## RuCo2Ni2Si10 in R-3m
PBE results
remark: doubtful: it includes the strain energy of another functional's geometry
formation energy: -0.35 eV atom⁻¹

## FeNbS4 in P-6m2
rev-vdW-DF2 results
near-Fermi-level density of states (DOS, window half-width ≈ 0.2 eV): 0.704 states/eV per atom
spin polarization near the Fermi level: -14.58 %
maximum local spin moment: 1.393 μB